First-principles data

compound & symmetry & case & experiment & theory & remark & result \\
\hline
lithium zinc arsenide & P6$_{3}$mc & - & - & PBEsol & doubtful: two programs disagree under PBEsol & m$_{e}$* 0.09 m0 \\
α′-gallium(III) sulfide & Cc & uniaxially strained by -1% along [010] & - & r2SCAN & - & frequency of the lowest Γ-point optical mode (negative values denote imaginary frequencies) 73.30 cm^-1 \\
NbMoRuPt & Pmmm & - & - & r2SCAN & - & V/N 15.3 Å3/atom \\
ZrTiPd & Cmcm & - & - & LDA & - & density of states within about 0.4 eV of the Fermi energy 0.810 states/eV per atom \\
GaMg$_{2}$Ge & Amm2 & - & - & SCAN & - & density of states within about 0.2 eV of the Fermi energy 0.183 states/eV per atom; average v$_{F}$ 9.064 10⁵ m/s \\
Ga$_{2}$In$_{5}$P$_{5}$As$_{2}$ & R3m & +1.5% (0001) biaxial strain, out-of-plane dimension fixed & - & HSE06 & - & computed smallest valence-to-conduction band gap at the same k-point 0.793 eV; elastic strain energy 5.694 meV/atom; direction-averaged in-plane stress σ$_{ip}$ (positive for tension) 2.362 GPa \\
Cu$_{3}$Ru$_{2}$ & I4/mmm & - & - & PBEsol & - & density of states within about 0.2 eV of the Fermi energy 1.014 states/eV per atom; G$_{Hill}$ 62.14 GPa; aggregate Young's modulus Y (VRH) 170.8 GPa; elastic stiffness c11 283.4 GPa; elastic stiffness c12 235.7 GPa; elastic stiffness c13 190.1 GPa \\
InCd$_{2}$N & R$\bar{3}$m & - & - & r2SCAN+SOC & - & formation energy per atom 0.34 eV/atom \\
HfV2Si6 & C222 & - & - & PET-OMat-S (machine-learned potential) & - & G$_{Hill}$ 110.0 GPa; aggregate Young's modulus Y (VRH) 268.6 GPa; Poisson's ratio (Hill) 0.221; longitudinal sound velocity v$_{l}$ (polycrystalline) 7.195 km/s; isotropic aggregate V$_{S}$ 4.308 km/s; Debye temperature from elastic constants 589.3 K \\
CuFe$_{3}$ & I4/mmm & - & - & r2SCAN & - & V/N 11.9 Å3/atom \\
indium(III) sulfide & Imm2 & uniaxially strained by -1% along [100] & unstrained In2S3 (β, I41/amd): smallest direct gap 2.03 eV (300 K, optical) & HSE12 & - & computed smallest valence-to-conduction band gap at the same k-point 2.276 eV \\
Al$_{4}$Ru$_{5}$Ta & P4/mmm & - & - & PBEsol & - & density of states within about 0.2 eV of the Fermi energy 0.585 states/eV per atom; G$_{Hill}$ 117.3 GPa; aggregate Young's modulus Y (VRH) 300.2 GPa; elastic stiffness c11 374.6 GPa; elastic stiffness c12 156.1 GPa; elastic stiffness c13 153.2 GPa \\